Computed values

Compound & Space group & System & Theory & Remark & Result \\
\hline
isolated Be⁰–Be⁰ atom pair & - & for the lowest-energy unrestricted determinant found & scalar-relativistic PBE0 & unlike r2SCAN's & number of unpaired electrons (nα − nβ) at r = 1.8 Å 0.00 \\
amorphous SiBCN with 8% H (modelled as Si28B24N54C8H10) & - & one CO2 molecule, at one cell's lowest site, centred 2.78 Å from the nearest atom of the undisturbed glass, closest contact O to H 2.21 Å, at rest & r2SCAN+rVV10 & the glass is a bond-switching model; for the intact gas, which may also react with the glass & 7th highest harmonic frequency of the guest (host atoms fixed) 80 cm^-1; 8th highest harmonic frequency of the guest (host atoms fixed) 70 cm^-1; 9th highest harmonic frequency of the guest (host atoms fixed) 60 cm^-1 \\
hydroxylated low-cristobalite SiO2(101) with 4.9 non-geminal silanols per nm² & - & etch step (*NH)(*O)2SiF + H(g) → (*O)2SiHF + *NH• (H• breaking the Si-N back bond, from the Si side; NH in place of one of the site's O neighbours), 1.63 nm² supercell & ωB97M-V//r2SCAN+rVV10 with a CCSD(T) cluster correction & this method missed its lab check on barriers; semilocal DFT tends to lower or remove radicals' barriers; the saddle may be that of another motion & E(TS) − E(adsorbed state) 1.71 eV; transition state energy with respect to the separated reactants 1.70 eV; max_(i<j) (Ej − Ei) along the reaction path 1.72 eV \\
clean rhodium (111) surface & - & ordered monolayer of the thiol C18H38S (R-SH → RS* + ½ H2, R = octadecyl), areal density 5.36 nm⁻², 1-molecule supercell & optB88-vdW on rev-vdW-DF2 geometries & not checked against measurements; noisy by about 0.05 eV & work function of the unfunctionalized surface 5.47 eV \\
hexagonal Si2V & #180 & unsupported (0001) film with a thickness of 0.21 nm, made, thickness 1 ML, temperature 300 K, current direction [11-20] & PBEsol on rescaled r2SCAN geometries & not checked against measurements & ballistic electrical conductance per unit transverse length 3.35 G₀/nm; ballistic conductance per unit cross-sectional area 1.23 ×10¹⁵ S/m²; (G_bal/A)/(G_bal/A)_bulk 2.86; σ/σ_bulk (same constant τ) 8.59; percentage of ballistic conductance carried by majority-spin electrons 47 % \\
non-crystalline sp² BN & - & one Ne atom, bottleneck site of one supercell, within a ring formed by 6 B and 6 N atoms, centred 1.88 Å from the closest atom of the undistorted network, shortest contact Ne···B = 2.17 Å & r2SCAN on r2SCAN+rVV10 geometries & not checked against measurements; the glass is a bond-switching model; counted from a lower form of the glass & diffusion energy barrier ΔE_diff (top of the easiest pathway through the glass, with the lowest-energy site as zero) 3.15 eV \\
reaction Ir(MeCp)(chd)* + H* → Ir(chd)* + MeCpH* on Ir(211) & - & MeCpH: 1-methylcyclopentadiene, chd: 1,3-cyclohexadiene & RPBE//rev-vdW-DF2 & the saddle is only one stage's, and another may be higher; DFT didn't follow the whole path & activation energy relative to the separately adsorbed reactants 2.47 eV \\
hexagonal Hf6NiSb2 & #189 & r2SCAN lattice parameters and atomic positions & LAK & - & Fermi velocity averaged over the Fermi surface 4.39 ×10⁵ m/s \\
NO adsorbate on Mo3Si(110), Si-terminated & - & - & RPBE//rev-vdW-DF2 & the same calculation in rev-vdW-DF2 missed its lab check & adsorption energy (negative values indicate binding) -1.86 eV; formation energy (gas-phase references: NH3, H2O, H2) 2.24 eV \\
the reaction Al(C2H5)2(CH3)* → Al(C2H5)2* + CH3* on Al-terminated Al3Ti(110) & - & - & RPBE//rev-vdW-DF2 & this method puts whole depositions too far uphill & reaction energy with each species adsorbed separately -0.34 eV \\
bare Ru(0001) surface & - & surface Ru atom (bonded to 9 Ru, and to O of the adsorbate; level with the adsorbate-free surface's top heavy atom; one of 3 alike) beside intact adsorbed Si(OEt)4, surface concentration Γ = 0.99 nm⁻² & PBEsol ΔSCF on r2SCAN+rVV10 geometries & its lab check passed, but had no case like this & Ru 3d5/2 core-electron binding energy (CEBE) from EF on a scale anchored to one measured line 279.79 eV; Ru 3d5/2 core-level shift with respect to the substrate line -0.20 eV \\
H-passivated Si(100)-(2×1), each dimer atom bonded to one H & - & reaction Si-H* + ZrCl4 → Si-ZrCl3* + HCl (ligand exchange on a hydrogen-ended surface), 1.18 nm² supercell & rev-vdW-DF2//r2SCAN+rVV10 & not checked against measurements & barrier height referenced to the adsorbed state 1.59 eV; ETS relative to separated reactants 1.16 eV; barrier for the back reaction of the adsorbed products 0.19 eV; max(Ej − Ei) over all states i and later states j of the reaction path, including the desorbed state 1.76 eV \\